First-principles data

glassy InGaZnO4, 10 non-hydroxyl O atoms (those within 4 Å of the defect) at interstitial H (charge +1; as a hydroxyl; nearest metals Ga at 2.4 Å, In at 2.6 Å, Ga at 2.8 Å, Ga at 2.9 Å and Zn at 3.0 Å) | r2SCAN (remark: not checked against measurements; a learned potential made the glass; includes a lasting rearrangement of the glass; without the cell's charged background, about 0.2 eV higher per unit of positive charge) | mean O 1s ΔBE (initial state, same atoms, defective minus defect-free): 0.16 eV